DFT results

monoclinic zirconium oxide, (001) surface plane, 8.0 Å film by HSE06@PBE => ionization energy 8.37 eV
SrCaRu2O6 [I-42m] by GGA-PBEsol => net magnetization 0.31 μB/atom
Sc2AlN3 [P-3m1], (10-10) surface plane, 5.4 Å film by GGA-PBE => ionization energy 4.95 eV
BiSbIBr5, two-dimensional crystal by GLLB-SC => calculated bandgap energy 4.05 eV
Zn2SnSiN4 [Pc] by GGA-PBE => electron effective mass m* 0.19 m_0
marcasite-type osmium diphosphide [Pnnm], (010) surface plane, 5.9 Å film by HSE06 => calculated direct gap Eg,dir 1.164 eV
HfTe2 [P-3m1], neutral Te-on-Hf antisite, 27-atom cell by GGA-PBE => density of electronic states g(E) within roughly 0.4 eV on either side of the Fermi level 0.249 states/eV per atom
TiSnS4 [P2/m], two-dimensional crystal, 1 layer by LDA => cleavage energy 0.29 J/m2
TaNbTc2 [Fm-3m], (110) surface plane, 4.5 Å film by GGA-PBEsol (remark: doubtful) => density of electronic states g(E) within roughly 0.2 eV on either side of the Fermi level 0.939 states/eV per atom
Zr3Te2S [R32], neutral Zr self-interstitial (Zr_i), 24-atom cell, from the pure elements by GGA-PBEsol (remark: doubtful: it includes the strain energy of another functional's geometry) => defect formation energy 3.19 eV
RuNiAl2 [P4/mmm] by LDA => density of electronic states g(E) within roughly 0.2 eV on either side of the Fermi level 0.343 states/eV per atom, mean Fermi velocity ⟨vF⟩ 5.412 10⁵ m/s
RuNiSi4 [C2/m] by GGA-PBE (remark: doubtful: it includes the strain energy of another functional's geometry) => ΔHf -0.37 eV atom⁻¹